Simulation summary

When monoclinic Li$_{2}$CrVO$_{4}$ (space group #10) is calculated with r²SCAN+U, the theoretical density is 4.25 g cm⁻³ and the energy above the lowest-energy combination of other phases is 3 meV per atom.
We ran r²SCAN on orthorhombic Lu$_{3}$GeS$_{2}$ (space group #71) and found that its plasma frequency anisotropy ω$_{p}$,mid/ω$_{p}$,max along the principal axes is 0.92, its solar absorptance of a flat surface is 58 %, its light transmittance τ$_{v}$ of a layer of thickness 10 nm under daylight illumination is 49 %, its quasi-static Q$_{LSPR}$ (−ε$_{1}$/ε$_{2}$) at 633 nm is 0.00, its reflectance (633 nm) is 29 % and its reflectivity difference ΔR between polarisations at λ = 633 nm is 3 points.
When the (110) surface of CaRhIr (space group P4122) is calculated with r²SCAN, the work function is 3.44 eV.
We ran r²SCAN+rVV10 on a (10-14)-oriented rhombohedral Cu$_{3}$Se$_{4}$ surface (space group #166) and found that its surface energy σ is 0.43 J/m².
When the (401) surface of ScAsTe3 (space group C2/m) is calculated with r²SCAN+rVV10, the surface energy σ is 0.23 J/m².
When rhombohedral HfTi$_{3}$OsIr$_{3}$Sb$_{4}$ (space group #160) (spin-orbit: if heavy) is calculated with the Boltzmann equation for a metal (r²SCAN, scaled by Ziman's formula, with PBEsol's spin-orbit correction), the r2SCAN Ziman electron-phonon resistivity at 77 K, SOC-corrected where applicable is 8.44 μΩ cm.
When MgTi2O5 (space group C2/c) is calculated with HSE06, the theoretical energy gap is 4.35 eV. When MgTi2O5 (Cmcm) is measured, the band gap is 3.6 eV (298 K).
We ran r²SCAN on a (110)-oriented orthorhombic ReTcB$_{4}$ surface (space group #25) and found that its surface energy σ is 2.61 J/m².
When NiAs-type MgTe (space group #194) is calculated with derived from AMSET without the carriers' screening of phonons (r²SCAN's bands fitted to HSE06's, with spin-orbit coupling), and from the phonons' Boltzmann equation (r²SCAN+rVV10), the peak n-type ZT at 900 K with the lattice thermal conductivity scaled from 300 K is 0.6.
When rhombohedral PZT (Pb$_{4}$Zr$_{3}$TiO$_{12}$) (space group #161) is calculated with r²SCAN, the magnetic moment per atom is 0.00 μ_B/atom.
When monoclinic Mo$_{2}$Si$_{2}$O$_{7}$ (space group #12) is calculated with r²SCAN+U, the E$_{f}$ is -2.55 eV/atom.
We ran r²SCAN, from the optical spectrum on rhombohedral Cs$_{2}$Au$_{3}$ (space group #166) and found that its intraband plasma frequency is 4.01 eV.
When cubic Tm$_{4}$PtAl (space group #216) is calculated with isotropic Eliashberg theory in r²SCAN, the superconducting critical temperature T$_{c}$ from the isotropic Eliashberg equations is 1.7 K.
When tetragonal Mg$_{3}$NiO$_{4}$ (space group #123) is calculated with r²SCAN+U, the modulus of rigidity (G) is 128 GPa and the Young's modulus E is 308 GPa.
When hexagonal Ni$_{3}$Ga$_{2}$Ge (space group #191) (spin-orbit: if heavy) is calculated with phonons alone in r²SCAN, at 300 K, the intrinsic (phonon-limited) resistivity ρ$_{e}$-ph at T = 300 K (r²SCAN plus SOC correction, if any) is 10.13 μΩ cm and the electron mean free path λ at 300 K (r2SCAN, with any SOC correction) is 11.4 nm.
When monoclinic MnBeB$_{3}$ (space group #10) is calculated with PBEsol, the magnetic moment per atom is 0.00 μ_B/atom.